gaseous Ir(iPr-amd)(C2H4)⁻, doublet, anion of: (N,N'-diisopropylacetamidinato)(ethylene)iridium
functional: ωB97X-D3(BJ)
Hirshfeld charge on the Ir atom: 0.00 e
Hirshfeld charge on the N,N'-diisopropylacetamidinato ligand: -0.48 e
Hirshfeld charge on the ethylene ligand: -0.52 e
Hirshfeld spin population on the Ir atom: 0.95
Hirshfeld spin population on the N,N'-diisopropylacetamidinato ligand: 0.05
Hirshfeld spin population on the ethylene ligand: 0.00